## OH-terminated α-Al₂O₃(0001) with 15.3 bridging OH nm⁻², band of the symmetric Hf-O stretch of O bonded to two Al and Hf (mixed with the skeletal bend at Al bonded to six O; symmetric Al-O stretch of O bonded to two Al and Hf; one mode per cell) at the reacting site after the step O-H* + (O)2HfCl2* → (O)3HfCl* + HCl (earlier: HfCl4 binds at O-H and loses Cl as HCl, then the grafted group loses Cl as HCl to another O-H), cell area 1.4 nm²
rev-vdW-DF2 results
remark: not checked against measurements; the product may have lower forms
I_IR per cell (E ⊥ surface): 160 km/mol

## bare Ru(0001), band of the C-H stretch of CH3 bonded to N (the 6th highest in wavenumber of 7 such; 4 modes per cell) at the reacting site after the step Ta(NMe2)5 → Ta(NMe2)4* + NMe2*, 1.0 nm² cell
r2SCAN+rVV10 results
remark: not checked against measurements; the product may have lower forms
I_IR per cell (E ⊥ surface): 0.7 km/mol

## α-cristobalite SiO₂(101) surface with 4.9 single silanol groups per nm², band of the Si-O stretch of OH bonded to Si (the lower in wavenumber of 2 such; one mode per cell) at the reacting site after the step O-Ru(EtCp)* + N2H4 → O-Ru(NHNH2)* + EtCpH (earlier: Ru(EtCp)(dmpd) binds at O-H and loses dmpd as Hdmpd; dmpd = 2,4-dimethylpentadienyl), cell area 1.6 nm²
r2SCAN+rVV10 results
remark: not checked against measurements; the product may have lower forms
I_IR per cell (E ⊥ surface): 43 km/mol

## (0001) face of beta-Si₃N₄ carrying 6.0 NH₂ sites and 6.0 NH sites per nm², band of the rock of BH2 bonded to B and N (one mode per cell) at the reacting site after the step N-H* + B2H6 → N-B2H5* + H2, cell area 1.5 nm²
r2SCAN+rVV10 results
remark: not checked against measurements; the product may have lower forms
I_IR per cell (E ⊥ surface): 0.3 km/mol

## otherwise Cl-passivated Si(001)-(2×1) surface, band of the bend of SiH bonded to two Cl and Si (the lower in wavenumber of 2 such; one mode per cell) at the reacting site after the step SiHCl3(g) → SiHCl2* + Cl* (at the two atoms of one dimer (bare Si and bare Si)), cell area 2.4 nm²
r2SCAN+rVV10 results
remark: not checked against measurements; the product may have lower forms
I_IR per cell (E ⊥ surface): 52 km/mol

## clean Ir(111) surface, band of the rock of CH3 bonded to C (the 3rd highest in wavenumber of 3 such; 4 modes per cell) at the reacting site after the step ZnEt2 → ZnEt* + Et*, cell area 1.0 nm²
r2SCAN+rVV10 results
remark: not checked against measurements; noisy force constants; the product may have lower forms
I_IR per cell (E ⊥ surface): 1.4 km/mol

## amorphous InGaZnO₄ surface carrying 6.9 × 10¹⁴ OH/cm², band of the O-H stretch of OH bonded to Ga (one mode per cell) at the reacting site before the step O-H* + O-SiMe2(NMe2)* → (O)2SiMe2* + HNMe2 (earlier: SiMe2(NMe2)2 binds at O-H and loses NMe2 as HNMe2), cell area 1.2 nm²
GGA-PBEsol results
remark: not checked against measurements; one small patch, and a learned potential made the glass; rough, from few k-points
in-plane IR intensity per cell (x + y): 76 km/mol

## aminated monoclinic HfO₂(001) covered with bridging NH₂ (3.8 per nm²) and bridging OH (3.8 per nm²), band of the bend of OH bonded to two Hf (the higher in wavenumber of 2 such; 3 modes per cell) at the reacting site before the step N-H* + MoO2Cl2 → N-MoO2Cl* + HCl, cell area 1.1 nm²
r2SCAN+rVV10 results
remark: not checked against measurements
I_IR per cell (E ⊥ surface): 1.1 km/mol